DFT (LDA) gives a nickel atom occupying a zinc lattice site in ZnC in P6₃/mmc (doped with 6.25% nickel) a N(E) within ~0.4 eV of EF of 0.176 states/eV per atom. BEEF-vdW predicts that a neutral Ir vacancy (site 2 of 3) in Sc6Ir5Pt in Cmmm (36-atom cell) (remark: doubtful) has a N(E) within ~0.4 eV of EF of 0.431 states/eV per atom. OFR2 gives Ta2MoPd in P4/mmm a N(E) within ~0.4 eV of EF of 0.810 states/eV per atom. BEEF-vdW predicts that a barium atom occupying a strontium lattice site in SrCuZn₃ in C2/c (1 out of 6) has a N(E) within ~0.4 eV of EF of 0.533 states/eV per atom.